Calculated properties

At the r²SCAN level, cubic Ta-Zn compound TaZn7 (Fm-3m, cubic) (+1.5% uniaxial strain parallel to [111]) shows a computed band gap of 0.00 eV.